DFT results

| Crystal | System | Functional | Remark | ΔE_seg for the lowest-energy segregation site, bulk Cu interstitial reference (negative = attractive) [eV] |
|---|---|---|---|---|
| H at the coincidence interface of Cu(111) with Si-terminated 3C-SiC(111) | one solute atom per 0.72 nm², matched at 13:9 surface cells, rotated by 13.9°, SiC strained by -1.4% and -1.4% | PBEsol | not checked against measurements; an idealized interface, with no sites tried inside the SiC | -0.13 |